Computed values

Compound, System, Theory, Remark, Electric quadrupole coupling constant C_Q of the O-17 nucleus [MHz]
amorphous form of InGaZnO4, "O atom (bonded to 2 Ga; to 3 Ga without the defect; 1.71 Å from the defect) at interstitial H (charge -1; as a hydroxyl; nearest metals Zn at 2.3 Å, Ga at 2.3 Å, Ga at 2.5 Å, Ga at 2.6 Å and Zn at 2.9 Å)", HSE06 on r²SCAN geometries, "such values missed their lab check; a learned potential made the glass; it may ionize in a larger cell; metals trap two of the electrons, and in HSE06 such forms are almost never as stable as charge +1", -4.73